Calculated properties

Calculations on the etch step (*C)3CH + HF(g) → (*C)2CHF + *CH (HF breaking the C-C back bond) on diamond(111) fully capped with H (one H per top C, 1.0 ML) (0.88 nm² cell) with HSE06-D3(BJ)//r²SCAN+rVV10 with a CCSD(T) cluster correction (remark: not checked against measurements) yield an adsorption energy ΔE_ads of the unreacted species (more negative = more strongly bound) of -0.08 eV and a reaction energy from separated reactants to product of 5.15 eV. Calculations on the reaction Hf-N-H* + TiCl4 → Hf-N-TiCl3* + HCl (next cycle's ligand exchange; following N-H* + HfCl4 → N-HfCl3* + HCl and then N-HfCl3* + NH3 → N-HfCl2(NH2)* + HCl and then N-HfCl2(NH2)* + NH3 → N-HfCl(NH2)2* + HCl and then N-HfCl(NH2)2* + NH3 → N-Hf(NH2)3* + HCl; the grafted Hf is bonded to one N and two NH2 of the surface) on β-Si3N4(0001) surface with 6.0 NH2/nm² and 6.0 NH/nm² (1.50 nm² cell) with r²SCAN+rVV10 (remark: not checked against measurements) yield an E_ads of the unreacted molecule (negative = bound) of -2.18 eV, a reaction energy after desorption of the gaseous product, relative to the separated reactants of -0.90 eV, an overall reaction energy at the best site found, separated reactants to separated products of -1.00 eV, a pre-desorption reaction energy, from separated reactants to adsorbed products of -2.06 eV and a desorption energy E_des (gaseous product) of 1.16 eV.